gaseous CoCl2(NHMe2), name: dichloro(dimethylamine)cobalt by binary-encounter-Bethe (BEB) theory on G0W0 levels//ωB97X-D3(BJ) (remark: not checked against measurements) -> Maxwellian-averaged ionization rate coefficient at an electron temperature of 2 eV 3.8e-16 m³/s, Maxwellian-averaged ionization rate coefficient at an electron temperature of 3 eV 3.3e-15 m³/s, Maxwellian-averaged ionization rate coefficient at an electron temperature of 5 eV 2.2e-14 m³/s, Maxwellian-averaged ionization rate coefficient at an electron temperature of 10 eV 1.2e-13 m³/s
gaseous AgS, name: silver monosulfide by binary-encounter-Bethe (BEB) theory on G0W0 levels//ωB97X-D3(BJ) (remark: not checked against measurements) -> Maxwellian-averaged ionization rate coefficient at an electron temperature of 2 eV 6.6e-16 m³/s, Maxwellian-averaged ionization rate coefficient at an electron temperature of 3 eV 4.1e-15 m³/s, Maxwellian-averaged ionization rate coefficient at an electron temperature of 5 eV 2.1e-14 m³/s, Maxwellian-averaged ionization rate coefficient at an electron temperature of 10 eV 8.8e-14 m³/s
gaseous (SiMe2O)3, name: hexamethylcyclotrisiloxane by binary-encounter-Bethe (BEB) theory on G0W0 levels//ωB97X-D3(BJ) (remark: not checked against measurements) -> Maxwellian-averaged ionization rate coefficient at an electron temperature of 2 eV 4.8e-16 m³/s, Maxwellian-averaged ionization rate coefficient at an electron temperature of 3 eV 4.8e-15 m³/s, Maxwellian-averaged ionization rate coefficient at an electron temperature of 5 eV 3.7e-14 m³/s, Maxwellian-averaged ionization rate coefficient at an electron temperature of 10 eV 2.1e-13 m³/s
gaseous FeBr2(CO), name: dibromo(carbonyl)iron by binary-encounter-Bethe (BEB) theory on G0W0 levels//ωB97X-D3(BJ) (remark: not checked against measurements) -> Maxwellian-averaged ionization rate coefficient at an electron temperature of 2 eV 4.5e-16 m³/s, Maxwellian-averaged ionization rate coefficient at an electron temperature of 3 eV 3.6e-15 m³/s, Maxwellian-averaged ionization rate coefficient at an electron temperature of 5 eV 2.2e-14 m³/s, Maxwellian-averaged ionization rate coefficient at an electron temperature of 10 eV 1.1e-13 m³/s
gaseous ScCl2I, name: dichloroiodoscandium by binary-encounter-Bethe (BEB) theory on G0W0 levels//ωB97X-D3(BJ) (remark: not checked against measurements) -> Maxwellian-averaged ionization rate coefficient at an electron temperature of 2 eV 5e-16 m³/s, Maxwellian-averaged ionization rate coefficient at an electron temperature of 3 eV 4.2e-15 m³/s, Maxwellian-averaged ionization rate coefficient at an electron temperature of 5 eV 2.6e-14 m³/s, Maxwellian-averaged ionization rate coefficient at an electron temperature of 10 eV 1.3e-13 m³/s
gaseous SnMe3(NSi2H6), name: (disilylamido)trimethyltin by binary-encounter-Bethe (BEB) theory on G0W0 levels//ωB97X-D3(BJ) (remark: not checked against measurements) -> Maxwellian-averaged ionization rate coefficient at an electron temperature of 2 eV 6e-16 m³/s, Maxwellian-averaged ionization rate coefficient at an electron temperature of 3 eV 5.2e-15 m³/s, Maxwellian-averaged ionization rate coefficient at an electron temperature of 5 eV 3.5e-14 m³/s, Maxwellian-averaged ionization rate coefficient at an electron temperature of 10 eV 1.8e-13 m³/s
gaseous Zr(OiPr)3, name: triisopropoxozirconium by binary-encounter-Bethe (BEB) theory on G0W0 levels//ωB97X-D3(BJ) (remark: not checked against measurements) -> Maxwellian-averaged ionization rate coefficient at an electron temperature of 2 eV 1.8e-15 m³/s, Maxwellian-averaged ionization rate coefficient at an electron temperature of 3 eV 9.9e-15 m³/s, Maxwellian-averaged ionization rate coefficient at an electron temperature of 5 eV 5.4e-14 m³/s, Maxwellian-averaged ionization rate coefficient at an electron temperature of 10 eV 2.6e-13 m³/s
gaseous Ru(CO)3(NCMe), name: (acetonitrile)tricarbonylruthenium by binary-encounter-Bethe (BEB) theory on G0W0 levels//ωB97X-D3(BJ) (remark: not checked against measurements) -> Maxwellian-averaged ionization rate coefficient at an electron temperature of 2 eV 1.5e-15 m³/s, Maxwellian-averaged ionization rate coefficient at an electron temperature of 3 eV 7.8e-15 m³/s, Maxwellian-averaged ionization rate coefficient at an electron temperature of 5 eV 3.8e-14 m³/s, Maxwellian-averaged ionization rate coefficient at an electron temperature of 10 eV 1.7e-13 m³/s